Task: estimate the harmonic transition-state theory on r2SCAN+rVV10//rev-vdW-DF2 result for NH$_{3}$* + I* → NH$_{2}$* + HI* over Mo(321) at an I precoverage of 6.3 per nm² (slab cell with a surface area of 1.11 nm²) (remark: the same calculation in rev-vdW-DF2 missed its lab check on clean surfaces' barriers).
Answer: log10 k$_{fwd}$ (s⁻¹ per site, unit coverages) at 200 °C -7.7, log10 k$_{fwd}$ (s⁻¹ per site, unit coverages) at 300 °C -4.2 and log10 k$_{fwd}$ (s⁻¹ per site, unit coverages) at 400 °C -1.8

Task: estimate the HSE06-D3(BJ)//r2SCAN+rVV10 result for the etch step *In + *OH + HBr(g) → *In-Br + H2O(g) (HBr turning OH into H2O) on hydroxylated C-type (bixbyite) In$_{2}$O$_{3}$(111) with 3.4 bridging OH per square nanometre (A$_{cell}$ = 1.78 nm²).
Answer: calculated energy gap E$_{g}$ of the thin slab with its surface states prior to the reaction 2.70 eV, highest occupied orbital energy of the initial slab on the absolute vacuum scale -6.47 eV, E$_{LUMO}$ − E$_{vac}$ of the slab before reaction -3.77 eV, calculated gap between the highest occupied and lowest unoccupied levels of the thin slab, surface states included, after the step and loss of any gaseous product 2.67 eV, slab HOMO energy vs. vacuum after reaction, with any gas-phase product removed -6.72 eV and E$_{LUMO}$ − E$_{vac}$ of the slab (after the step, any gaseous product desorbed) -4.05 eV

Q: What does HSE06 ΔSCF on r2SCAN+rVV10 geometries give for a C atom (bonded to 3 H and C) of intact adsorbed MeCHO on hydroxyl-covered monoclinic ZrO$_{2}$($\bar{1}$11) with a bridging OH density of 4.5 × 10¹⁴ cm⁻² (coverage = 0.75/nm2) (remark: not checked against measurements; a bond of the surface opens)?
A: The core-level C 1s binding-energy shift (relative to C bonded to 3 H and C in gaseous MeCHO) is -1.57 eV.

Q: What does RPBE//rev-vdW-DF2 give for CH$_{3}$CH(CH$_{3}$)NCHCH adsorbed on the Al-terminated Ni$_{2}$Al$_{3}$(10$\bar{1}$1) surface (remark: the same calculation in rev-vdW-DF2 missed its lab check)?
A: The formation energy relative to CH$_{4}$(g), NH$_{3}$(g) and H$_{2}$(g) is 4.38 eV.

Task: estimate the r2SCAN+rVV10 result for the etch step *OH + *OH → *O + H2O(g) (H2O forming from OH and a neighbouring OH; once the site has reacted with 2 HF) on h-La$_{2}$O$_{3}$(0001), bare (A$_{cell}$ = 1.20 nm²) (remark: other bonds change too; the saddle covers only a later part of the step).
Answer: difference in outward supercell dipole between the transition state and the starting surface (TS minus surface) -0.17 e Å

Task: estimate the DFT-HSE06 result for a vacancy on the germanium sublattice (V$_\text{Ge}$) in alpha-quartz GeO$_{2}$ (#152) (μ$_{tot}$(q = 0) = 0 μB, μ$_{tot}$(q = -1) = 1 μB, q = -1 in a metastable atomic configuration) (remark: one charge is never the lowest (negative U); from an extrapolated curve; such values missed their lab check).
Answer: reorganization energy in charge state -1, from the optimized geometry of charge state 0 1.73 eV and S$_{HR}$ in charge state -1, from the geometry of charge state 0 87

Q: What does DFT-HSE06 give for Zn on Al's site next to a vacancy of Al in alpha-Al2O3 (R-3c) (in its lowest form at each charge) (remark: the spin is unsure; the supercell may bias an open shell's anisotropy; not checked against measurements)?
A: The gradient of formation energy against tensile biaxial strain, (001) plane, charge -1, p-type limit (E$_{F}$ at VBM) is -306 meV/%, the strain derivative of the defect formation energy for uniaxial stress along [100] (tensile strain positive), charge state -1, E$_{F}$ at the VBM, minimum over defect orientations is -120 meV/% and the maximum strain derivative of the defect formation energy over orientations, uniaxial tension along [100], charge state -1, Fermi level at the VBM is -98 meV/%.

Task: estimate the rev-vdW-DF2 result for MoO$_{2}$Br/MoSi$_{2}$(110) (tetragonal phase, Mo/Si-terminated).
Answer: minimum bond length from adsorbed-species molybdenum to surface silicon 2.39 angstrom, nearest-neighbor distance from adsorbate Mo to surface Mo 2.94 angstrom, minimum bond length from adsorbed-species bromine to surface molybdenum 2.93 angstrom, minimum bond length from adsorbed-species oxygen to surface molybdenum 2.11 angstrom, Mo–Br bond distance in the adsorbate 2.63 angstrom and Mo–O bond distance in the adsorbate 1.84 angstrom

Task: estimate the r2SCAN+rVV10 result for the reaction AsH2C(CH3)3(g) + CH3* → AsHC(CH3)3* + CH4(g) (exchange with a surface group; the molecule's H atom bonds to the surface group's C atom, and the rest of the molecule stays on the surface) at a surface Ga atom on otherwise adsorbate-free GaP(110) (H adsorbed on a neighboring P atom, simulation cell of 1.25 nm²).
Answer: saddle-point distance R(H···C) of the bond formed in the reaction 1.50 angstrom, saddle-point distance R(As···H) of the bond broken in the reaction 1.86 angstrom, saddle-point distance R(Ga···C) of the bond broken in the reaction 2.18 angstrom and lower bound on the magnitude of the unstable-mode frequency at the transition state 1239 cm^-1

Task: estimate the DFT-r2SCAN result for an O atom (bonded to 2 In and 1 Ga; 3.10 Å from the defect) at an O vacancy (charge 0; the missing O was bonded to 3 In and 1 Ga; nearest metals Ga at 1.5 Å, In at 2.0 Å, In at 2.4 Å, In at 2.5 Å and Ga at 3.5 Å) in indium gallium oxide (amorphous, 1 In per 1 Ga) (remark: not checked against measurements; a learned potential made the glass; with the core hole its sign may differ).
Answer: initial-state chemical shift of the O 1s binding energy from its mean in the defect-free film -0.01 eV and initial-state ΔBE(O 1s) vs. the same atom without the defect 0.20 eV

Task: estimate the DFT-r2SCAN result for a Ga atom (bonded to 4 O; 3.84 Å from the defect) at an O vacancy with one H 3.4 Å away (charge -1; as H on metal; the missing O was bonded to 2 In, 1 Ga and 1 Zn; the metals nearest to the vacant site are In at 1.5 Å, In at 1.8 Å, In at 2.6 Å, In at 2.8 Å and Ga at 3.4 Å) in amorphous In-Ga-Zn oxide (In:Ga:Zn = 2:3:1) (remark: such values missed their lab check; a learned potential made the glass; metals trap two of the electrons, and in HSE06 such forms are almost never as stable as charge +1).
Answer: ⁷¹Ga NMR quadrupolar coupling parameter C_Q 19.2 MHz and η$_{Q}$ 0.40

Q: What does r2SCAN on HSE06 geometries give for a substitutional titanium atom (Ti$_\text{C}$) in diamond (C) (charge +1, spin 1/2, about C1 symmetry, nucleus: C with 3 C at 1.46 to 1.53 Å and 1 Ti at 1.81 Å, 1.81 Å from the atom with the most spin, the higher in isotropic coupling's size of 2 such)?
A: The atomic spin population (Voronoi partitioning) is 0.121 electrons.

Q: What does DFT-r2SCAN give for an O atom (bonded to 2 Ga and 1 Zn; 3.38 Å from the defect) at an O vacancy holding two H (charge 0; as two H on metals; the missing O was bonded to 2 Ga and 2 Zn; nearest metals Zn at 1.9 Å, Ga at 2.0 Å, Ga at 2.1 Å, Zn at 2.4 Å and Zn at 3.4 Å) in In-Ga-Zn oxide (amorphous, 1:3:2 metal atomic ratio) (remark: such values missed their lab check; a learned potential made the glass)?
A: The ¹⁷O quadrupolar coupling constant C_Q is 3.93 MHz and the η$_{Q}$ is 0.77.

Task: estimate the rev-vdW-DF2 result for SiCl adsorbed on the (100) face of CoSi terminated by both cobalt and silicon and already bearing 13.7 silicon adatoms per square nanometer (slab cell with a surface area of 1.17 nm²) (remark: the surface itself rearranges).
Answer: adsorbate net charge from Bader charge analysis -0.09 e, adsorbate-induced work function change 0.16 eV and upper end of the adsorbate's harmonic vibrational spectrum 516 cm^-1

Task: estimate the HISS result for mercury replacing titanium (Hg$_\text{Ti}$) in tetragonal SrTiO$_{3}$ (#140) (μ$_{tot}$(q = +1) = 1 μB, μ$_{tot}$(q = 0) = 0 μB, q = +1 in a metastable atomic configuration) (remark: one charge is never the lowest (negative U); depends on the cell's size; may include a distortion of the host itself; such values missed their lab check).
Answer: reorganization energy in charge state +1, from the optimized geometry of charge state 0 1.10 eV, S$_{HR}$ in charge state +1, from the geometry of charge state 0 25, effective vibrational quantum ħΩ at charge +1 along the generalized coordinate Q between charge states +1 and 0 36 meV, reorganization energy in charge state 0, from the optimized geometry of charge state +1 1.21 eV, S$_{HR}$ in charge state 0, from the geometry of charge state +1 27 and effective vibrational quantum ħΩ at charge 0 along the generalized coordinate Q between charge states +1 and 0 38 meV

Q: What does DFT-HSE06 give for Si on C's site near the interface of nitrided SiO2 on the polar faces of 4H-SiC (0.7 Å into the 4H-SiC from interface 1, the Si face, (0001), of 4H-SiC against nitrided SiO2, at a site bonded to 4 Si) (remark: one site in one model; includes a wider rearrangement of the stack; its rebonding leaves an atom further out short of a bond; not converged with the cell's size; this method missed its lab check)?
A: The effective correlation energy U for defect charge q = +3 is -1.05 eV.

Task: estimate the DFT-r2SCAN result for interstitial hydrogen near the interface of amorphous SiO$_{2}$ on (010) β-Ga$_{2}$O$_{3}$ (3.4 Å into the amorphous SiO2 from interface 1, bonded to 1 O at charge +1, bonded to 1 Si at charge -1, Fermi level at the VBM of β-Ga2O3, against H2 molecules) (remark: one site in one model; its depth differs with its charge; not checked against measurements).
Answer: defect formation energy E$_{f}$ for q = +1 -2.62 eV and defect formation energy E$_{f}$ for q = -1 3.95 eV

Task: estimate the ωB97M-V/C-PCM//B3LYP-D4 result for Si-Si back-bond oxidation of edge Si(OH)$_{2}$-Si on an H-saturated Si10 cluster mimicking a (100) silicon face, by H$_{2}$O$_{2}$ and HF in water (3 additional explicit water molecules, 1 M preassociated etchant, stepwise oxidation) (remark: this method missed its lab check; in ωB97M-V/SMD it lies below a neighboring minimum, so is no barrier from that side).
Answer: G$_{rel}$ of the Si–O bond-forming, H-transfer transition state TS1 (25 °C, zero at separated reactants) 63.8 kJ/mol

Q: What does r2SCAN+rVV10 give for a top Y atom (originally bonded to 5 O) carrying 3 Cl and 1 THF (the surface has 3 H on its O atoms) on clean Y$_{2}$O$_{3}$(111) slab with the bixbyite structure (1.94 nm² slab cell) (remark: a state may be metastable)?
A: The q$_{Bader}$(Y) is 2.20 e, the total Bader charge of the ligands is -2.42 e, the Δz(Y), outward positive is 0.80 angstrom, the shortest Y–surface bond length is 2.15 angstrom and the CN of Y to the surface (remaining bonds, excluding ligands) is 3.

Q: What does r2SCAN+rVV10 give for layered hexagonal (held flat) AlN with O on 6.25% of the anion sites and compensating vacancies on 2.08% of the cation sites (clamped to the wurtzite phase's (0001) plane at +2% biaxial strain, Al47N45O3 cell) (remark: not checked against measurements)?
A: The lattice constant a is 3.166 angstrom and the lattice parameter c is 4.279 angstrom.

Task: estimate the DFT-HSE06 result for Ge on Hf's site near the interface of monoclinic HfO2(001) on amorphous SiO2 (interface 2, 0.5 Å deep in monoclinic HfO$_{2}$, 7 bonds to O) (remark: one site in one model; a metastable level; this method missed its lab check).
Answer: -1/-2 trap level above the valence band edge of amorphous SiO$_{2}$ 4.38 eV and separation between the amorphous SiO$_{2}$ conduction-band edge and the -1/-2 trap level, E$_{C}$ − E$_{t}$ 3.09 eV

Task: estimate the rev-vdW-DF2//r2SCAN+rVV10 result for the reaction O-H* + SiCl4 + MeNH2 → O-SiCl3* + MeNH2·HCl (first ligand exchange) on α-cristobalite SiO$_{2}$(101) with a single-silanol density of 4.9 nm⁻² (A$_{cell}$ = 1.63 nm²) (remark: r2SCAN+rVV10 missed its lab check on barriers).
Answer: E(TS) − E(adsorbed reactants) 0.43 eV, TS energy relative to isolated reactants -0.87 eV, reverse activation energy relative to the adsorbed products 1.46 eV and overall barrier height including desorption, max(E$_{j}$ − E$_{i}$) over all states i and later states j 1.51 eV

Task: estimate the r2SCAN with semicore states result for a Ga atom (bonded to 4 O at 1.80 to 1.89 Å) (the 3rd highest in coupling of 3 such) in In-Ga-Zn oxide (amorphous, 1:1:2 metal atomic ratio) (quenched, defect-free, sample ID 8) (remark: such values missed their lab check; a learned potential made the glass).
Answer: ⁷¹Ga NMR quadrupolar coupling parameter C_Q -21.2 MHz

Task: estimate the r2SCAN+rVV10 result for polar orthorhombic (Pca21) Hf$_{0.5}$Zr$_{0.5}$O$_{2}$ with Ba on 6.25% of the cation sites and W on 6.25% of the cation sites (fully relaxed, single Hf$_{14}$Zr$_{14}$Ba$_{2}$W$_{2}$O$_{64}$ SQS).
Answer: mean q$_{B}$(Ba) 1.55 e, mean q$_{B}$(Hf) 2.72 e, mean q$_{B}$(Zr) 2.69 e, mean q$_{B}$(W) 3.12 e and mean q$_{B}$(O) -1.33 e